DFT results

When HfN on nitride planes Al·Al·Al·Al·Al·Al·Al·Al·Al·Al on GaN at −2% strain is calculated with PBE (remark: planes in order from the GaN), the minimum intralayer buckling δ_min of the nitride planes is 0.60 Å, the 2DEG depth z_2DEG is 11.1 Å and the energy splitting between quantized subbands is 0.336 eV.